Calculated properties

Q: What does PBEsol give for Ca2Ti2SnO8 [No. 12]?
A: The E_form is -2.87 eV/atom.